Calculated properties

Crystal & Symmetry & Case & Functional & Remark & Result \\
\hline
PdAg4Zn5 & P4/mmm & - & GGA-PBEsol & - & DOS within ~0.2 eV of E$_F$ 0.298 states/eV per atom \\
LaScP(100) surface & I4/mmm, No. 139 & 8.3 Å thick film & HSE & - & DOS within ~0.2 eV of E$_F$ 0.824 states/eV per atom \\
Hf$_2$Co$_2$Au(100) surface & P4/mbm, No. 127 & 6.9 Å thick film & HLE17 & doubtful & DOS within ~0.2 eV of E$_F$ 0.829 states/eV per atom \\
Cr (chromium) & Im-3m, No. 229 & (311) surface plane, 6.4 Å thick film & HSE & - & DOS within ~0.2 eV of E$_F$ 0.555 states/eV per atom \\
La$_2$Ni$_2$Ga(100) surface & P4/mbm, No. 127 & 3.6 Å thick film & r²SCAN+rVV10 & doubtful & DOS within ~0.2 eV of E$_F$ 0.648 states/eV per atom \\
Ca$_2$ScPd$_3$(101) surface & P4/mmm, No. 123 & 9.6 Å thick film & optB86b-vdW & - & DOS within ~0.2 eV of E$_F$ 0.606 states/eV per atom \\
CaIn3Bi2 & C2/c & (001) surface, 13.4 Å film & GGA-PBEsol & doubtful & DOS within ~0.2 eV of E$_F$ 0.456 states/eV per atom \\
SrCu3Ge2 & C2/m & (110) surface, 3.9 Å film & r²SCAN+D3(BJ)-ATM & - & DOS within ~0.2 eV of E$_F$ 0.515 states/eV per atom \\
Ti4Ga5Sn & P4/m & (110) surface, 9.0 Å film & GGA-PBEsol & - & DOS within ~0.2 eV of E$_F$ 0.916 states/eV per atom \\
TiAsS$_4$ & P2/m, No. 10 & 2D sheet, 2 ML & r²SCAN+D3(BJ) & - & DOS within ~0.2 eV of E$_F$ 0.340 states/eV per atom \\
Au$_2$Al(001) surface & Pnma, No. 62 & 13.3 Å thick film & r²SCAN+SOC & - & DOS within ~0.2 eV of E$_F$ 0.315 states/eV per atom \\
NbNi$_2$Al(110) surface & P4/mmm, No. 123 & 13.7 Å thick film & GGA-PBEsol & - & DOS within ~0.2 eV of E$_F$ 0.624 states/eV per atom \\
V$_7$Ru(100) surface & I4/mmm, No. 139 & 4.2 Å thick film & HSE & - & DOS within ~0.2 eV of E$_F$ 1.165 states/eV per atom \\
Mn$_3$N$_2$ (manganese(II) nitride) & - & (101) slab, ≈11-Å-thick layer & vdW-DF-C09 & not the ground state & DOS within ~0.2 eV of E$_F$ 0.971 states/eV per atom; spin polarization ratio near the Fermi energy 10.04 %; largest atomic spin magnetic moment 2.216 μB \\
Nb$_4$B$_2$SnS & P-6m2, No. 187 & - & MS-B86bl & - & DOS within ~0.2 eV of E$_F$ 0.383 states/eV per atom \\
Sc$_3$Cu$_4$Si$_2$ & P-62m, No. 189 & - & r²SCAN & - & DOS within ~0.2 eV of E$_F$ 0.498 states/eV per atom \\